With B3LYP-D4/C-PCM, we obtain for the second transition state in the aqueous cleavage of the Si-O bond of Si(OSiH3)2F-OSiH3 (a cluster model of SiO2) by HF with H3PO4 (3 further explicit waters, etchant at 1 mol/L, its parts already together, associative path; at this point: H transfer) a distance between the central Si and the leaving O of 1.838 angstrom and an unsigned wavenumber of the imaginary mode of 496 1/cm.
Calculations on gaseous Mo(O)H (name: hydridooxomolybdenum) with CCSD(T)//ωB97X-D3(BJ) (remark: not checked against measurements) yield a vertical ionization energy of 7.98 eV, a first adiabatic ionization energy of 7.83 eV and a vertical electron affinity (VEA) of 1.14 eV.
With r2SCAN, we obtain for an O atom (bonded to 4 In; 3.32 Å from the defect) at interstitial H (charge +1; as a hydroxyl; nearest metals Zn at 2.5 Å, Zn at 2.5 Å, Zn at 2.5 Å, In at 2.6 Å and In at 2.7 Å) in amorphous oxide with a metal composition of In:Ga:Zn = 2:1:2 (remark: such values missed their lab check; a learned potential made the glass; the structure isn't a minimum in HSE06) a ¹⁷O quadrupole coupling C_Q (eQV_zz/h) of -2.17 MHz and an EFG asymmetry parameter η of 0.82.
Calculations on the gas-phase dissociative ionization e⁻ + MoBr5 → MoBr4 + Br⁺ + 2 e⁻ with B2GP-PLYP-D3(BJ)//ωB97X-D3(BJ) (remark: not checked against measurements) yield a thermochemical reaction threshold ΔE(0 K) of 13.22 eV.
With B3LYP-D4/C-PCM, we obtain for the first transition state in the aqueous cleavage of the Si-N bond of SiH(NH2)2-NHSiH3 (a cluster model of hydrogen-rich nitride or polysilazane) by water (3 further explicit waters, in pure water, associative path; at this point: Si-O forms) a distance between the central Si and the leaving N of 1.707 angstrom, an unsigned wavenumber of the imaginary mode of 94 1/cm, a d(Si–O) of the forming bond of 2.774 angstrom and a bond angle between the attacking and departing groups of 75 °.
Calculations on the reaction O-H* + O-Hf(NEt2)3* → (O)2Hf(NEt2)2* + HNEt2 (later ligand exchange; following O-H* + Hf(NEt2)4 → O-Hf(NEt2)3* + HNEt2; the grafted Hf is bonded to one O of the surface) on amorphous SiO2 with 4.1×10¹⁴ OH/cm² (1.45 nm² simulation cell) with r2SCAN+rVV10 (remark: may be largely strain; one patch of a glass that a learned potential made) yield a ΔE_ZPE of the reaction, with the products at infinite separation of 0.05 eV.
With RPBE on r2SCAN geometries, we obtain for a Mg-for-Cu substitution in copper dialuminide (I4/mcm) (chemical-potential range limited by precipitation of the pure elements or by vacancies forming spontaneously, without other compounds as competing phases) (remark: not checked against measurements) an E_sol(Mg), Cu-rich, μ_Mg = E_bulk(Mg) of 1.48 eV and an E_sol(Mg), Al-rich, μ_Mg = E_bulk(Mg) of 1.02 eV.
Calculations on SiHMe3 adsorbed on a free monolayer of MoS2 (0.72 intact molecules per nm²) with r2SCAN+rVV10 yield a Q_Bader(adsorbate), net of 0.00 e and a change in vacuum level on adsorption of 0.12 eV.
With ωB97X-D3(BJ), we obtain for gaseous Sc(NCO)3⁺ (doublet, cation of: tris(isocyanato)scandium) an energy of zero-point vibrations of 1.061 eV.
With ωB97M-V/C-PCM//B3LYP-D4, we obtain for Si-Ge bond breaking by F⁻(aq) in SiGe modeled as a SiHF2-GeH3 cluster (associative pathway, 3 additional explicit waters, etchant concentration 1 mol/L) (remark: this method missed its lab check; in ωB97M-V/SMD it lies below a neighboring minimum, so is no barrier from that side) a Gibbs free energy of TS2 (Si–O bond formation) relative to the separated reactants at 25 °C of 7.6 kJ mol⁻¹ and a ΔG‡ of TS4 measured from the separated reactants at 25 °C (step with 2 H transfers) of -3.2 kJ mol⁻¹.
With rev-vdW-DF2, we obtain for Co(0001) with adsorbed Co(CH2CCH2)(CO) (remark: this method missed its lab check) a ΔE_form (ref. Co(s), CH4(g), H2O(g), H2(g)) of 4.32 eV.
Calculations on an O atom (bonded to 2 Si at 1.62 to 1.66 Å with an angle of 145°; 3.4 Å from the defect's centre; 0.5 Å into the amorphous SiO2 from the interface) at a Si dangling bond (backed by three Si, a centre of the Pb family) (charge 0; spin moment 1 μB; 1.0 Å into the Si from the interface) in a stack of nitrided SiO2 on Si(110) with HSE06 ΔSCF (remark: atoms' shifts narrowly missed their lab check; one small model of the interface; the mean of any spin-split line) yield an E_B − ⟨E_B⟩ for O 1s (average taken inside the amorphous SiO2 without the defect) of -0.65 eV.
With DD-PBE0, we obtain for missing oxygen atom in amorphous In-Ga-Zn oxide with In, Ga and Zn in the atomic ratio 4:1:1 (remark: a learned potential made the glass; not checked against measurements) a σ over sites of the lowest single-hop barrier for vacancy migration, charge +2 of 0.24 eV.
Calculations on gaseous Sn(GeH3)Cl3⁻ (doublet, anion of: trichloro(germyl)tin) with ωB97X-D3(BJ) yield a tin–germanium distance of 2.595 angstrom, a shortest centre–ligand Sn–Cl bond distance of 2.400 angstrom, a longest center-to-ligand Sn–Cl distance of 2.529 angstrom, a Cl-Sn-Cl bond angle (min.) of 100 °, a maximum Cl–Sn–Cl valence angle of 155 ° and a narrowest Cl–Sn–Ge angle of 96 °.
With LDA, we obtain for Zr-doped rutile TiO2 (1 Zr replacing Ti in 8 formula units) (monodomain P1 film, (101) orientation, epitaxially clamped to RuO2, axes of the rutile aristotype, constant-strain response at 0 K) (remark: the same calculation in r2SCAN+rVV10 missed its lab check; functionals disagree on whether it's polar; for one orientation of the dopants; the cell is polar, so this may be a frozen ferroelectric's response; r2SCAN+rVV10 missed a lab check of how strain shifts anatase's soft mode; undoped rutile TiO2 comes out much too soft) an out-of-plane induced polarization at 1 MV/cm (softer sense) of 22.86 μC cm⁻² and a dielectric energy storage density under 1 MV/cm perpendicular to the film for the softer field sign of 7.17 J/cm³.
Calculations on H at an interstitial site in diamond (carbon) (charge 0, spin 1/2, about D3d symmetry, nucleus: C with 4 C at 1.52 to 1.55 Å, 2.29 Å from the atom with the most spin, mean of 6 alike) with r2SCAN on HSE06 geometries (remark: in a test radical the isotropic part was over 25% off the all-electron value) yield an A_iso(¹³C) of 21.0 MHz and a dipolar ¹³C hyperfine coupling constant T (A∥ = a_iso + 2T) of 1.74 MHz.
Calculations on the reaction CHO2* + H2O → HCOOH + OH* at a full inhibitor layer of HCOOH (bound by HCOOH → CHO2* + ½ H2; 6.7 per nm²) on Cu (111), bare (1.48 nm² periodic slab model) with r2SCAN+rVV10 yield a H–O separation at the saddle point for the bond that forms of 1.14 angstrom, a d_TS(O–H) of the bond cleaved in the reaction of 1.27 angstrom, a smallest of the 3 scissile oxygen–copper bond distances at the transition state of 2.79 angstrom, a longest of the 3 scissile O–Cu bond lengths in the TS geometry of 3.55 angstrom, a lower bound for the imaginary normal-mode frequency of the first-order saddle point of 268 1/cm and a ZPE(TS) − ZPE(separated reactants) of 0.01 eV.
Calculations on a Sn-for-Hf substitution in monoclinic hafnium(IV) oxide (charge +1, spin 1/2, about C1 symmetry, nucleus: O with 1 Sn at 2.03 Å and 2 Hf at 2.05 to 2.15 Å, 2.73 Å from the atom with the most spin) with HSE06 yield a ¹⁷O HFC principal value A_ii (lowest in magnitude) of 0.97 MHz, an intermediate-magnitude principal value of the ¹⁷O hyperfine tensor of 1.42 MHz, a ¹⁷O HFC principal value A_ii (greatest in magnitude) of -12.2 MHz and a core spin-polarisation contribution to A_iso(¹⁷O) of 3.36 MHz.
With r2SCAN, we obtain for Re substituting for Mo at the Σ5 (310)[001] symmetric tilt grain boundary in bcc Mo (boundary decorated with one Re atom per 0.31 nm², elongated along its normal at 0 K with the cross-section held fixed, bicrystal cell of 52 sites, smallest width 5.2 Å, interboundary distance 13 Å, strain computed from the undecorated bicrystal's length) (remark: not fully relaxed) a max. cavity radius r_max (to nearest nucleus, ε = 15%) of 2.9 angstrom and a largest lateral slip between neighbouring atoms (at 15% strain) of 2.1 Å.
Calculations on the reaction Al(acac)* + F* + Sn(acac)2(g) → Al(acac)2* + SnF(acac)(g) at a top Al atom (originally bonded to 5 F) on α-AlF3(11-20) (1.39 nm² cell) with RPBE//r2SCAN+rVV10 (remark: not checked against measurements; a state may be metastable) yield a reaction energy of the ligand's uptake of 0.30 eV.
Calculations on one Ta atom on free-standing monolayer 1H-MoS2 with two neighbouring empty S columns with r2SCAN+rVV10 (remark: not checked against measurements; leaving the opening costs more) yield a cross-layer diffusion barrier starting at the landing site of 1.68 eV.
With RPBE//r2SCAN+rVV10, we obtain for the reaction O-H* + Zr(NMe2)4 → O-Zr(NMe2)3* + HNMe2 (Zr(NMe2)4 = tetrakis(dimethylamido)zirconium) on TiN(111) surface with a full O monolayer at bulk-continuation N sites, one in three O present as O-H (0.93 nm² periodic slab model) (remark: not checked against measurements) an energy of the separated products relative to the separated reactants of -0.35 eV.
With r2SCAN, we obtain for an O self-interstitial in sapphire (aluminum(III) oxide) (overall spin moment 1 μB when the defect charge is +1, 0 μB when it is 0) (remark: from an extrapolated curve; such barriers missed their lab check, and real ones can be far lower) a classical h⁺ capture barrier (CCD curve crossing, q_initial = 0) of 0.17 eV and a Marcus barrier for hole capture in charge state 0 of 0.14 eV.
Calculations on P-doped m-HfO2 (space group P21/c), 12.5% P and 3.12% charge-compensating vacancies on the cation sites (σ = 0, single SQS configuration, Hf27P4O64) with LDA (remark: not checked against measurements) yield a pseudocubic short-axis length of 5.060 angstrom, a pseudocubic lattice parameter b_pc, with a_pc ≤ b_pc ≤ c_pc of 5.086 angstrom and a maximum pseudocubic lattice parameter of 5.250 angstrom.